Simulation summary

Calculations on SiH2CH3 adsorbed on Si-terminated PtSi(011) (axes b < a < c) carrying 7.6 preadsorbed F per nm² (1.58 nm² cell) with rev-vdW-DF2 (remark: the surface itself rearranges; the layer rearranges into a lower form than its reference; may include a further rebuilding of the surface) yield a shortest bond from adsorbate Si to surface Pt of 2.51 Å, a C-H bond length within the adsorbate of 1.10 Å, a C-Si bond length within the adsorbate of 1.87 Å and a Si-H bond length within the adsorbate of 1.49 Å.